Computed values

formula  symmetry  system  method  remark  result
splitting of surface-bound PH2 into surface-bound PH and one hydrogen adatom on the molybdenum/silicon-terminated (110) face of tetragonal MoSi2  -  -  harmonic transition-state theory on rev-vdW-DF2  this method missed its lab check on barriers; the saddle is mainly another motion than the bond's breaking  log₁₀ of the forward rate constant kf (s⁻¹) at 200 °C 7.6; log₁₀ of the forward rate constant kf (s⁻¹) at 300 °C 8.7; log₁₀ of the forward rate constant kf (s⁻¹) at 400 °C 9.5; log10(k_rev/s⁻¹) at 300 °C, per site at unit coverages 4.7
Al3 Ru2  I4/mmm  palladium diffusing by the vacancy mechanism, on Ru's site, paired with a vacancy of Ru  PBEsol on r2SCAN geometries  not checked against measurements; an upper bound; activation energies built on it missed their lab check  in-plane migration barrier, (001) plane 3.32 eV; upper bound on the barrier to 3D long-range migration, Em 6.73 eV; highest saddle-point energy for solute jumps, relative to the most stable solute–vacancy pair 2.61 eV
O_i in a-Ga-Zn-O (Ga:Zn = 2:1)  -  mean over 3 sites with 2 Ga + 2 Zn around the defect's anion  HSE06  a learned potential made the glass; not checked against measurements; a lower hop is often missed  lowest single-hop barrier (charge -2, the spare oxide ion moves on) 1.10 eV
ZrO2 (tetragonal, P42/nmc, (100) orientation) between the Ta-terminated (111) faces of two TaN electrodes shorted together  -  8 cation planes thick, clamped to the polar phase's lattice, pseudocubic indices, fourfold axis in the plane along the polar phase's long axis, rock-salt TaN strained to fit the film, abrupt single-domain model  PBEsol on r2SCAN+rVV10 geometries  the same calculation in HSE06 missed its lab check; an electrode reconstructed; a band edge may be pinned at the Fermi level  n-type Schottky barrier height ΦBn (mean of the two interfaces) 0.35 eV; EF − E_VBM (mean of both interfaces) 3.70 eV